Crystal & Space group & Case & Theory & Remark & Result \\
\hline
cubic BAs & - & H–Be defect pair (H(i)–Be(B)), global-minimum configuration found for each charge state & r2SCAN & not checked against measurements & minimum principal component of the elastic dipole tensor for q = 0 (positive = expansive) 6.7 eV; intermediate eigenvalue of the elastic dipole tensor in charge state 0 (positive for lattice expansion) 9.0 eV; P1 in the 0 charge state (elastic dipole principal values ordered P1 ≥ P2 ≥ P3, positive for dilatation of the crystal) 9.2 eV \\
ferroelectric LiNbO3 & R3c & Ir on Li's site, with the pure elements as reservoirs & HSE06 & an unsure finite-size correction; a hybrid suits this metal reservoir poorly; not checked against measurements & formation energy at the VBM for charge state +6 -7.76 eV \\
RuO2 & P42/mnm & rutile structure, shear on the (010) plane in the [001] direction, remaining stresses relaxed to zero & PBEsol & past the first instability in r2SCAN & shear force per unit deformed area at 26.1% shear strain 28.0 GPa \\
AlAs (space group F-43m) doped with 6.8×10²⁰ cm⁻³ Si occupying 3.12% of the Al sublattice & - & neutral dopants in a periodic supercell, undoped r2SCAN lattice parameters, without SOC & HSE06 on r²SCAN geometries & this method missed its lab check & calculated band-gap change ΔEg for jellium electron doping of the pure host to the same carrier concentration -0.037 eV; m*e,opt of the undoped host at matched carrier density with jellium compensation 0.393 m₀; bare plasma energy of the jellium-doped host at the same electron density 1.55 eV \\
baddeleyite (ZrO2) & - & Ge hopping between interstitial positions, path: the lowest for long-range travel within one plane, charge 0 & r2SCAN & a rival form or path lies close; not checked against measurements & ΔVm (> 0 if the migration barrier rises under compression) 12.6 Å3; dE_m/dε for in-plane biaxial strain, (001) plane (ε > 0 in tension) 185 meV/%; strain derivative of the migration barrier for uniaxial stress along [100] (tensile strain positive) -16 meV/% \\
amorphous Ga-Zn oxide (Ga:Zn = 1:5) & - & O atom (bonded to 4 Zn; 2.99 Å from the defect) at an O vacancy with one H 2.1 Å away (charge -1; as H on metal; the missing O was bonded to 1 Ga and 2 Zn; the metals nearest to the vacant site are Ga at 1.4 Å, Zn at 1.7 Å, Zn at 1.7 Å, Zn at 2.9 Å and Ga at 3.2 Å) & r2SCAN & such values missed their lab check; a learned potential made the glass; metals trap two of the electrons, and in HSE06 such forms are almost never as stable as charge +1 & oxygen-17 quadrupolar coupling C_Q -1.73 MHz; quadrupole asymmetry parameter η 0.25 \\
surface-hydroxylated m-HfO2(-111) (2.3 OH_t and 2.3 OH_br per nm²) & - & surface Hf atom (bonded to 6 O, and to Cl of the adsorbate; 1.5 Å below the adsorbate-free surface's top heavy atom; one of 2 alike) beside reacted SiMeCl3 (split into CH3Cl2Si (on Hf and O) and Cl (on Hf)), 0.76 nm⁻² coverage & r²SCAN on r²SCAN+rVV10 geometries & other products may be lower & ground-state QTAIM charge of Hf 2.62 e; QTAIM charge of Hf in the presence of the core hole, including the hole's charge 2.75 e; peak-to-peak variation of the initial-state hafnium 4f7/2 shift among like atoms 0.09 eV \\
CuAu-I Ga0.5Al0.5As & - & Fe interstitial (Fe(i)), alloy with an ordered atomic arrangement & HSE06 & a lower state may be missing; this method missed its lab check & lowest value of q among the stable charge states 0.00 e \\
ALD surface step NH3* + Cl* → NH2* + HCl* on Rh(211) with 5.6 nm⁻² of preadsorbed Cl & - & in-plane cell area 1.07 nm² & r²SCAN+rVV10//rev-vdW-DF2 & not checked against measurements; the slab's lower magnetic state isn't used & ΔE of reaction with adsorbates at infinite separation 1.24 eV \\
amorphous InZnO_x (In/Zn = 1/5) & - & O atom (bonded to 4 Zn; 2.78 Å from the defect) at an O vacancy with one H 2.3 Å away (charge -1; as H on metal; the missing O was bonded to 1 In and 4 Zn; the metals nearest to the vacant site are Zn at 1.5 Å, Zn at 1.7 Å, Zn at 2.0 Å, Zn at 2.4 Å and In at 2.4 Å) & LAK on r²SCAN geometries & such values missed their lab check; a learned potential made the glass; it may ionize in a larger cell; metals trap two of the electrons, and in HSE06 such forms are almost never as stable as charge +1 & oxygen-17 quadrupolar coupling C_Q 3.62 MHz \\
bixbyite In2O3 & Ia-3 & B on In's site, C2-symmetric In site, charge +2, B relaxed off the site, no free-carrier scattering & HSE06 (partly with r²SCAN force constants) + T-matrix and Boltzmann transport & the same calculation in r2SCAN missed its lab check on dopants that give free carriers; the defect's scattering is probably a little low; rough, as it's largely extrapolated to long waves & phononic thermal conductivity at 300 K with 1 × 10²¹ defects per cubic centimetre 4.92 W/(m·K) \\
isolated W adatom on Ta(110) with 25% Mg in the top layer & - & - & transition-state theory on PBEsol with r²SCAN+rVV10's prefactor & not checked against measurements; the adatom is metastable, as it's lower once it enters or rearranges the surface; the added element's arrangement is assumed & hopping rate per path in the easiest direction at 25 °C 2.8e-19 s⁻¹; hopping rate per path in the easiest direction at 100 °C 5e-13 s⁻¹; hopping rate per path in the easiest direction at 250 °C 6.8e-06 s⁻¹; hopping rate per path in the easiest direction at 400 °C 0.060 s⁻¹ \\
amorphous mixed oxide of indium, gallium and zinc in the atomic proportions 2:3:1 & - & In atom (bonded to 5 O; to 6 O without the defect; 2.54 Å from the defect) at an O vacancy holding one H (charge -1; as H on metal; the missing O was bonded to 1 In, 2 Ga and 1 Zn; nearest metals Zn at 1.6 Å, Ga at 2.0 Å, Ga at 2.1 Å, In at 2.5 Å and Ga at 2.9 Å) & r2SCAN & not checked against measurements; a learned potential made the glass; it may ionize in a larger cell; metals trap two of the electrons, and in HSE06 such forms are almost never as stable as charge +1; without the cell's charged background, about 0.2 eV higher per unit of positive charge; with the core hole its sign may differ & In 1s binding energy shift in the initial-state approximation, relative to the In mean in the pristine film 0.22 eV; In 1s BE shift (initial state only, same atom, defective minus pristine) 0.27 eV \\
Fd-3m diamond containing 5.5×10²¹ cm⁻³ of substitutional As (3.12% of all C sites) & - & neutral dopants in a periodic supercell, undoped r2SCAN lattice parameters, without SOC & r2SCAN & the same calculation in HSE06 missed its lab check & m*_opt (undoped host, rigid bands, same electron concentration) 0.467 m₀; unscreened plasma energy of the undoped host in the rigid-band approximation at the same electron concentration 4.05 eV \\
AlN(10-10), with one F on each top Al and one H on each top N & - & N atom (bonded to 2 C and Hf, and to Al of the surface) of intact adsorbed Hf(NMe2)4, 1.08 nm⁻² coverage & r²SCAN+rVV10 & - & shortest N-C bond distance 1.47 Å; largest bond length d(N–C) 1.48 Å; nitrogen–hafnium bond length 2.27 Å; adsorbate–surface N–Al bond length 2.16 Å; Δz above the uppermost heavy atom of the adsorbate-free surface 0.7 Å \\
AlSc & Pm-3m & unsupported Ø 0.58 nm nanowire with [111] axial orientation, made, 8 atoms/cell, cell formula Al4Sc4, 300 K, I ∥ wire axis & PBEsol on rescaled r²SCAN geometries & not checked against measurements; partly reconstructed from the ideal cut & ballistic Landauer conductance 1.85 G₀; Sharvin conductance per unit cross section GSh/A 0.553 ×10¹⁵ S/m²; per-area ballistic conductance ratio (G/A)/(G/A)_bulk 1.47; ratio of electrical conductivity to that of the bulk for a common constant relaxation time 0.993; percentage of ballistic conductance carried by majority-spin electrons 44 % \\
GaN & - & B–Al defect pair (B(Ga)–Al(Ga)), charge +1, Cs symmetry, local vibrational mode: the highest of 10 found about its light atoms & HSE06 at r²SCAN's lattice & further local modes may be missing & harm. freq. 945 cm-1 \\
reaction MoCp2* + H* → Mo(Cp)* + CpH* on Si-terminated Mo5Si3(110) & - & - & rev-vdW-DF2 & this method puts whole depositions too far uphill & ΔE of reaction with adsorbates at infinite separation -0.84 eV \\
amorphous InGaO_x (In/Ga = 1/2) & - & O atom (bonded to 1 In and 2 Ga at 1.86 to 2.18 Å), defect-free, melt-quenched sample 7 & HSE06 on r²SCAN geometries & such values missed their lab check; a learned potential made the glass & oxygen-17 quadrupolar coupling C_Q 5.39 MHz \\
Ti & P63/mmc & freestanding 5.1-nm-thick (0001)-oriented thin film, 22-monolayer film, J ∥ [1-100], 300 K & PBEsol on rescaled r²SCAN geometries & not checked against measurements; functionals differ widely on its moments & width-normalized ballistic conductance 44.1 G₀/nm; Sharvin conductance per unit cross section GSh/A 0.678 ×10¹⁵ S/m²; per-area ballistic conductance ratio (G/A)/(G/A)_bulk 1.07; ratio of electrical conductivity to that of the bulk for a common constant relaxation time 0.939; proportion of the ballistic conductance G_bal in the spin channel with the higher transmission 50 % \\
Ru(0001) with 0.25 ML of O in hcp hollows, (2×2) & - & band of the symmetric Ru-C stretch of CH bonded to two C and Ru (one mode per cell) at the reacting site after the step RuCp2 → C10H9Ru* + H* (RuCp2 dissociates at a C-H bond of a ring), in-plane cell area of 1.0 nm² & PBEsol & such values missed their lab check in r2SCAN+rVV10; the product may have lower forms & harm. freq. 350 cm-1 \\
Si/Ti-terminated TiSi(210) with one Si atom 5.0 Å below the surface replaced by Sb & - & b shortest, a longest axis (b < c < a) & r²SCAN+rVV10 on rescaled rev-vdW-DF2 geometries & the same calculation in rev-vdW-DF2 missed its lab check on pure metals & substitution energy E_sub with SbH3 gas minus 3/2 H2 as the Sb reservoir and solid Si as the Si reservoir 0.54 eV \\
amorphous InGaZnO4 bearing 6.9 OH groups per square nanometer & - & C atom (in C7H12NOZr; bonded to H, 2 C and Zr; one of 5 alike) of the adsorbed product of the step O-Zr(C5H5)(NMe2)2* + H2O → O-Zr(C5H5)(NMe2)(OH)* + HNMe2 (earlier: ZrCp(NMe2)3 binds at O-H and loses NMe2 as HNMe2), 0.86 nm⁻² coverage & r²SCAN on r²SCAN+rVV10 geometries & one small patch, and a learned potential made the glass; the surface is metastable, as it has a lower form; the product may have lower forms & ground-state QTAIM charge of C -0.25 e; QTAIM charge of C in the presence of the core hole, including the hole's charge -1.29 e; Bader electron gain ΔN of the adsorbate in response to core ionization (overestimates the transferred charge) 0.19; peak-to-peak variation of the initial-state carbon 1s shift among like atoms 0.11 eV \\
reaction Ni(CH2CHCH2)(Cp)* → Ni(Cp)* + CH2CHCH2* on Al/Ni-terminated NiAl(110) precovered with 5.3 CH3 per nm² & - & in-plane cell area 0.94 nm² & RPBE//rev-vdW-DF2 & DFT didn't follow the whole path; the clean surface's value is doubtful; it binds differently on the clean surface & transition-state energy relative to that on the clean surface, both referenced to the gas phase 0.06 eV \\